Calculations on Fe₄NbTi (F-43m, no. 216) with mBEEF (remark: doubtful) yield a density of states within about 0.4 eV of the Fermi level of 0.895 states/eV per atom, a spin polarisation near the Fermi level of -22.83 % and a largest spin moment on one atom of 2.274 μB.

Calculations on the neutral Cu vacancy (V(Cu)) (next to 3 Au and 9 Cu) in Cu₅Au (P-62m, no. 189) (36-atom cell) with r2SCAN+D3(BJ) yield a density of states within about 0.4 eV of the Fermi level of 0.284 states/eV per atom.

With vdW-DF-cx, we obtain for IrTa (Pmma, no. 51) a density of states within about 0.4 eV of the Fermi level of 0.763 states/eV per atom.

With r2SCAN-L, we obtain for a Ga substitutional on As (Ga(As)) in Pd₅ScAs (P4/mmm, no. 123) (1 in 4) a density of states within about 0.4 eV of the Fermi level of 0.212 states/eV per atom.

With HISS, we obtain for the neutral vanadium vacancy (Vac(V)) (site 1 of 7) in Pd₃V₁₃ (Amm2, no. 38) (32-atom cell) a density of states within about 0.4 eV of the Fermi level of 0.732 states/eV per atom.

With rVV10, we obtain for N substituting for S (site 2 of 4) in HfTiS2Se2 (P3m1) (1 in 12) a density of states within about 0.4 eV of the Fermi level of 0.254 states/eV per atom.

Calculations on Sc₃Li₅ (Cmmm, no. 65) with HSE06 yield a density of states within about 0.4 eV of the Fermi level of 0.866 states/eV per atom, a shear modulus (Hill average) of 10.44 GPa, a Young's modulus (Hill average) of 27.98 GPa, a Poisson's ratio (Hill average) of 0.340, a longitudinal speed of sound in a polycrystal of 5.115 km/s and a transverse speed of sound in a polycrystal of 2.521 km/s.

Calculations on a neutral Ni-on-Ge antisite (10-fold site) in Ni7Ge4 (P-6m2) (33-atom cell) with LDA yield a density of states within about 0.4 eV of the Fermi level of 0.613 states/eV per atom.